Calculations on ZnSr2S3 (Pnma) (gap: own) with MPB, on r²SCAN+rVV10 yield a minimum wavelength for anomalous GVD in a waveguide of 750 nm.
With MPB, on r²SCAN with the gap of HSE06, we obtain for CaAl2O4 (P21/m) a minimum wavelength for anomalous GVD in a waveguide of 558 nm.